DFT results

## monoclinic hafnia (No. 14), complex formed by an O vacancy defect and Sr incorporated on the Hf sublattice
DFT-r2SCAN results
trap level Et − Ev (0/-1): 3.55 eV
trap level Et − Ev (-1/-2): 4.19 eV

## monoclinic Y4GeTe4 (No. 12), Y self-interstitial
DFT-HSE06 results
remark: further charges may be stable
trap level Et − Ev (+3/+2): 0.10 eV
trap depth Ec − Et (+3/+2): 0.07 eV
trap level Et − Ev (+2/+1): 0.14 eV
trap depth Ec − Et (+2/+1): 0.03 eV
trap level Et − Ev (+1/0): 0.17 eV
trap depth Ec − Et (+1/0): 0.00 eV

## tetragonal barium triselenide (No. 113), As incorporated on the Se sublattice, 2c (0, 0.5, 0.17)
DD-RSH-CAM results
trap level Et − Ev (+1/0): 0.65 eV
trap depth Ec − Et (+1/0): 1.50 eV
trap level Et − Ev (0/-1): 1.14 eV
trap depth Ec − Et (0/-1): 1.01 eV

## scheelite-type hafnium germanate, Al incorporated on the Ge sublattice
DFT-HSE06 results
trap level Et − Ev (+3/+2): 0.25 eV
trap depth Ec − Et (+3/+2): 5.99 eV
trap level Et − Ev (+2/0): 0.63 eV
trap depth Ec − Et (+2/0): 5.61 eV
trap level Et − Ev (0/-1): 0.82 eV
trap depth Ec − Et (0/-1): 5.42 eV

## tetragonal SnMg2SiAs4 (No. 82), P incorporated on the Si sublattice
r2SCAN+rVV10 with HSE06 band edges results
trap level Et − Ev (+1/0): 1.41 eV
trap depth Ec − Et (+1/0): 0.48 eV
trap level Et − Ev (0/-1): 1.57 eV
trap depth Ec − Et (0/-1): 0.32 eV

## beta-thorium tetrachloride, Y incorporated on the Th sublattice
r2SCAN+rVV10 with HSE06 band edges results
remark: further charges may be stable
trap level Et − Ev (0/-1): 1.36 eV
trap depth Ec − Et (0/-1): 3.96 eV

## monoclinic indium monoselenide (No. 12), H interstitial defect
DFT-HSE06 results
trap level Et − Ev (+1/-1): 1.10 eV
trap depth Ec − Et (+1/-1): 0.47 eV

## tetragonal In2TeSe4 (No. 87), As incorporated on the Te sublattice
r2SCAN+rVV10 with HSE06 band edges results
trap level Et − Ev (+1/0): 0.63 eV
trap depth Ec − Et (+1/0): 1.42 eV
trap level Et − Ev (0/-1): 1.49 eV
trap depth Ec − Et (0/-1): 0.56 eV

## monoclinic ordered Mg0.75Zn0.25O (No. 8), Al incorporated on the Mg sublattice, at (0.25, 0, 0.92), Wyckoff 2a
r2SCAN with HSE06 band edges results
trap level Et − Ev (+1/0): 4.21 eV
trap depth Ec − Et (+1/0): 0.11 eV

## langasite-type SnGa5La3O14, Ga-on-Sn antisite defect
r2SCAN with HSE06 band edges results
remark: By its imaginary polar vibration the perfect crystal would distort at 0 K, and these numbers are for the undistorted form
trap level Et − Ev (0/-1): 1.33 eV
trap depth Ec − Et (0/-1): 3.85 eV

## cubic ordered ZnSe0.875S0.125 (No. 216), N incorporated on the Se sublattice, at (0, 0, 0), Wyckoff 4a
DFT-HSE06 results
trap level Et − Ev (0/-1): 0.12 eV
trap depth Ec − Et (0/-1): 2.35 eV

## tetragonal NaRbS (No. 129), S vacancy defect
r2SCAN+rVV10 with HSE06 band edges results
remark: further charges may be stable
trap level Et − Ev (+2/+1): 1.17 eV
trap depth Ec − Et (+2/+1): 2.30 eV
trap level Et − Ev (+1/0): 2.50 eV
trap depth Ec − Et (+1/0): 0.96 eV

## chalcopyrite copper aluminum ditelluride, vanadium incorporated on the Cu sublattice
DFT-HSE06 results
trap level Et − Ev (+1/0): 1.20 eV
trap depth Ec − Et (+1/0): 1.06 eV

## HfZr3O8 (P1), interstitial Zr
r2SCAN with HSE06 band edges results
remark: further charges may be stable
trap level Et − Ev (+4/+2): 3.37 eV
trap depth Ec − Et (+4/+2): 2.17 eV
trap level Et − Ev (+2/+1): 3.63 eV
trap depth Ec − Et (+2/+1): 1.91 eV
trap level Et − Ev (+1/0): 3.97 eV
trap depth Ec − Et (+1/0): 1.57 eV

## triclinic Mo10Ag6O33 (No. 2), S incorporated on the O sublattice, atomic position 2i: 0.04, 0.62, 0.63
DFT-HSE06 results
trap level Et − Ev (+2/0): 0.74 eV
trap depth Ec − Et (+2/0): 2.38 eV

## rhombohedral SnPbTe2 (No. 160), Pb vacancy defect
r2SCAN+rVV10 with HSE06 band edges results
trap level Et − Ev (0/-1): 0.01 eV
trap depth Ec − Et (0/-1): 0.52 eV
trap level Et − Ev (-1/-2): 0.02 eV
trap depth Ec − Et (-1/-2): 0.50 eV

## cubic ordered Cd0.75Zn0.25S (No. 215), S-on-Zn antisite defect
DFT-HSE06 results
trap level Et − Ev (-1/-2): 2.14 eV
trap depth Ec − Et (-1/-2): 0.20 eV

## orthorhombic distrontium silicide, B incorporated on the Si sublattice
DFT-HSE06 results
remark: further charges may be stable
trap level Et − Ev (+2/0): 0.43 eV
trap depth Ec − Et (+2/0): 0.39 eV
trap level Et − Ev (0/-1): 0.61 eV
trap depth Ec − Et (0/-1): 0.20 eV

## cubic ordered InAs0.75P0.25 (No. 215), O incorporated on the P sublattice
DFT-HSE06 results
trap level Et − Ev (+1/0): 0.65 eV
trap depth Ec − Et (+1/0): 0.00 eV

## wurtzite AlN (P63mc), Be on Al's site next to Li on Al's site
DFT-HSE06 results
trap level Et − Ev (+1/0): 0.43 eV
trap depth Ec − Et (+1/0): 5.17 eV
trap level Et − Ev (0/-1): 0.95 eV
trap depth Ec − Et (0/-1): 4.65 eV
trap level Et − Ev (-1/-2): 1.59 eV
trap depth Ec − Et (-1/-2): 4.01 eV

## Ba4Nb2TeO12 (R3m), Sb on Te's site
r2SCAN with HSE06 band edges results
trap level Et − Ev (0/-1): 1.16 eV
trap depth Ec − Et (0/-1): 3.27 eV

## BaZnTe2O7 (Ama2), S on O's site, site 8c at 0.01 0.14 0.69
r2SCAN with HSE06 band edges results
remark: further charges may be stable
trap level Et − Ev (+2/0): 1.41 eV
trap depth Ec − Et (+2/0): 2.16 eV

## Lu2Sn2O7 (Fd-3m), interstitial H
DFT-HSE06 results
trap level Et − Ev (+1/-1): 3.52 eV
trap depth Ec − Et (+1/-1): 0.89 eV

## ZrSiO4 (I41/amd), vacancy of O next to a vacancy of O
PBE0 results
trap level Et − Ev (+4/+1): 3.78 eV
trap level Et − Ev (+1/0): 4.34 eV
trap level Et − Ev (0/-2): 6.25 eV
trap level Et − Ev (-2/-3): 6.58 eV

## tetragonal CdCuAgGeSe4 (No. 82), Li incorporated on the Cd sublattice
DFT-HSE06 results
trap level Et − Ev (0/-1): 0.05 eV
trap depth Ec − Et (0/-1): 0.76 eV

## trigonal Mg2SrAs2 (No. 164), Li incorporated on the Mg sublattice
r2SCAN+rVV10 with HSE06 band edges results
trap level Et − Ev (0/-1): 0.05 eV
trap depth Ec − Et (0/-1): 1.90 eV

## Ba(NO3)Cl (Pnma), Y on Ba's site
DFT-HSE06 results
remark: further charges may be stable
trap level Et − Ev (+1/-1): 3.67 eV
trap depth Ec − Et (+1/-1): 1.23 eV

## alpha-NaFeO2-type HfSrN2 (No. 166), Sr self-interstitial
DFT-HSE06 results
remark: further charges may be stable
trap level Et − Ev (+2/+1): 1.19 eV
trap depth Ec − Et (+2/+1): 0.00 eV
trap level Et − Ev (+1/0): 1.19 eV
trap depth Ec − Et (+1/0): 0.00 eV

## Ba2Sn3O8 (C2/m), interstitial O
r2SCAN with HSE06 band edges results
trap level Et − Ev (+1/0): 1.10 eV
trap depth Ec − Et (+1/0): 2.76 eV
trap level Et − Ev (0/-2): 3.29 eV
trap depth Ec − Et (0/-2): 0.58 eV

## orthorhombic Cd2HgSeS2 (No. 36), N incorporated on the S sublattice
r2SCAN+rVV10 with HSE06 band edges results
trap level Et − Ev (+3/+2): 0.04 eV
trap depth Ec − Et (+3/+2): 1.35 eV

## diamond cubic silicon (No. 227), complex formed by substitutional Zn and substitutional Se
DFT-r2SCAN results
trap level Et − Ev (+1/0): -0.07 eV

## orthorhombic BeZnTe2 (No. 31), Be vacancy defect
r2SCAN+rVV10 with HSE06 band edges results
remark: further charges may be stable
trap level Et − Ev (-1/-2): 0.41 eV
trap depth Ec − Et (-1/-2): 2.16 eV